{"compound": "sublimation Zn4(dmae)4(Me)4(s) → Zn4(dmae)4(Me)4(g)", "system": "molecular solid, P42/n, 2 f.u. per primitive cell", "method": "rev-vdW-DF2", "remark": "this method missed its lab check on differences between like compounds; probably too high, as the crystal has no thermal expansion or disorder", "sublimation entropy at 298 K and 1 bar [J/(mol K)]": 240}
{"compound": "methylated amorphous SiO2 (a model of SiOCH), with 2.8 Si-CH3 and 1.4 OH per nm²", "system": "dichlorodimethylsilane adsorbed, 1.45 nm² cell", "method": "transition-state theory on HSE06-D3(BJ)//r²SCAN+rVV10", "remark": "not checked against measurements; one patch of a glass that a learned potential made; the slab may have a lower form", "Arrhenius activation energy of molecular desorption (250 °C) [eV]": 0.60, "log10 of the rate constant of molecular desorption in s⁻¹ (150 °C)": 9.2, "log10 of the rate constant of molecular desorption in s⁻¹ (250 °C)": 10.6, "log10 of the rate constant of molecular desorption in s⁻¹ (350 °C)": 11.5, "log10 of the rate constant of molecular desorption in s⁻¹ (450 °C)": 12.1}
{"compound": "bond scission of adsorbed HCO that gives CH* and O* on ruthenium (10-15)", "method": "harmonic transition-state theory on rev-vdW-DF2", "remark": "this method missed its lab check on barriers", "log10 of the forward rate constant in s⁻¹ (200 °C)": 7.9, "log10 of the forward rate constant in s⁻¹ (300 °C)": 8.8, "log10 of the forward rate constant in s⁻¹ (400 °C)": 9.5, "log10 of the backward rate constant in s⁻¹ (300 °C, per site at unit coverages)": -0.2}
{"compound": "O-deficient site (V_O) with 2 F added, close to the a-Al2O3/a-InGaZn4O7 interface", "system": "in the amorphous Al2O3, 0.4 Å away from interface 2", "method": "r2SCAN meta-GGA", "remark": "one site in one model; a nearby site is lower; a lower state of another sort isn't counted; includes a wider rearrangement of the stack; an unsure charge correction; a lower structure may be missing; not checked against measurements", "binding energy (positive if bound) relative to 2 free F atoms (Fermi level at the VBM of amorphous InGaZn4O7) [eV]": 7.12, "binding energy (positive if bound) relative to 2 free F atoms (Fermi level at mid-gap of amorphous InGaZn4O7) [eV]": 8.44, "binding energy (positive if bound) relative to 2 free F atoms (Fermi level at the CBM of amorphous InGaZn4O7) [eV]": 9.76}